Within r2SCAN+rVV10, the tantalum niobium molybdenum sulfide Ta2NbMoS8 in Pmm2 is found to have a states at Fermi level with spin-orbit coupling of 0.23 per eV per atom. Within r2SCAN+rVV10, C14H15Cl2N3Zn in P-1 is found to have a mean Bader charge (N) of -1.33 e, a mean Bader charge (H) of 0.07 e, a mean Bader charge (Zn) of 1.18 e, a mean Bader charge (C) of 0.22 e and a mean Bader charge (Cl) of -0.68 e. Within r2SCAN shifted to the HSE06 gap, the barium yttrium fluoride BaYF5 in P4/mmm is found to have a refractive index at 589 nm (across c) of 1.59 and a refractive index at 589 nm (along c) of 1.57. Mo3Se2S2 in P1 was studied in r²SCAN, where its states at the Fermi level equals 0.46 per eV per atom. Within r2SCAN shifted to the HSE06 gap, 2H-silicon carbide in P6_3mc is found to have an onset of direct absorption at 1 per μm of 5.71 eV, a theoretical onset above band gap of 2.55 eV, an onset of direct absorption at 10 per μm of 5.95 eV, a direct absorption at 589 nm of 0.00 per μm and an efficiency of an ideal solar cell 0.5 μm thick by direct absorption of 0.0 %. Within r²SCAN, NbNi4 intermetallic in Imma is found to have a plasma frequency of 2.35 eV, a rms Fermi velocity of 2.61 ×10⁵ m/s, a resistivity times mean free path of 29.2 ×10⁻¹⁶ Ω m², a lowest plasma frequency of 1.53 eV, a highest plasma frequency of 2.78 eV and a resistivity times mean free path along best axis of 21.1 ×10⁻¹⁶ Ω m². Within r²SCAN, Y5Ag intermetallic in P4/mmm is found to have a states at the Fermi level of 0.97 per eV per atom. the calcium nickel silicide CaNi4Si4 in I4/m was studied in r²SCAN, where its states at the Fermi level per eV per atom of its element (Ca 3d) equals 0.21, its states at the Fermi level per eV per atom of its element (Ni 3d) equals 0.13 and its states at the Fermi level per eV per atom of its element (Si 3p) equals 0.12. C19H12N2O2 in C222_1 was studied in r2SCAN+rVV10, where its nearest neighbours (C–H) equals 1.08 Å, its nearest neighbours (C–O) equals 1.22 Å, its nearest neighbours (C–N) equals 1.33 Å and its nearest neighbours (C–C) equals 1.38 Å. Within r²SCAN, the calcium nickel antimonide Ca5Ni2Sb in I4/mcm is found to have a mean interband ε2 from 800 to 2500 nm of 22. the palladium gold germanide Pd4Au3Ge in I4/mmm was studied in r²SCAN, where its unscreened plasma energy of free electrons equals 5.15 eV, its least unscreened plasma energy over polarisations equals 4.97 eV, its plasmonic quality −ε1/ε2 at 633 nm equals 0.39, its sunlight absorbed by an opaque piece equals 35 %, its daylight through a 10 nm film equals 27 % and its width of hyperbolic range equals 0.00 eV. Within r²SCAN, YRhCu2 intermetallic in I4/mmm is found to have a states at the Fermi level per eV per atom of its element (Y 4d) of 0.32, a states at the Fermi level per eV per atom of its element (Rh 4d) of 0.21 and a states at the Fermi level per eV per atom of its element (Cu 3d) of 0.036.